{"formula": "Ni2CuIn(100) slab", "sg": "No. 139", "case": "7.7 Å film", "xc": "optB88-vdW", "surface energy [J/m²]": 1.70}
{"formula": "Ni2ZnSnPb3", "sg": "Cm", "xc": "PBEsol+DMFT", "calculated bandgap energy [eV]": 0.00}
{"formula": "Zn4AlIn3N4O4", "sg": "No. 1", "xc": "GGA-PBEsol", "m_h* (harmonic average over directions) [m_0]": 0.403, "median energy of optical excitations [eV]": 5.310, "E_mix (ref. ZnAlNO and ZnInNO, both Pca21) [meV per atom]": 13.45}
{"formula": "IrCo10Ni3", "sg": "No. 156", "xc": "GGA-PBEsol", "bulk modulus B_0 [GPa]": 246}